Computed values

Zr5Ag (space group P4/mmm, No. 123)
functional: PET-OMat-S (machine-learned potential)
remark: without LO-TO splitting
highest zone-center phonon frequency: 189 cm⁻¹

CsLaTe2 (space group R-3m)
functional: PET-OMat-S+D3(BJ) (machine-learned potential)
remark: without LO-TO splitting
highest zone-center phonon frequency: 140 cm⁻¹

SiSb2Te4 (space group R-3m, No. 166)
functional: optPBE-vdW
remark: without LO-TO splitting
highest zone-center phonon frequency: 213 cm⁻¹

TaRu2Ge (space group I4/mmm, No. 139)
functional: PBEsol
remark: without LO-TO splitting
highest zone-center phonon frequency: 225 cm⁻¹

TiTaMn (space group I4mm, No. 107)
functional: PET-OMat-S (machine-learned potential)
remark: without LO-TO splitting
highest zone-center phonon frequency: 287 cm⁻¹

Zr2Co2Au (space group P4/mbm, No. 127)
functional: PBEsol
remark: without LO-TO splitting
highest zone-center phonon frequency: 234 cm⁻¹

ScTi2Ru3 (space group P4/mmm, No. 123)
functional: PBEsol
remark: without LO-TO splitting
highest zone-center phonon frequency: 355 cm⁻¹

Ba2PdSn6 (space group P-3m1)
functional: PET-OMAD-S (machine-learned potential)
remark: without LO-TO splitting
highest zone-center phonon frequency: 160 cm⁻¹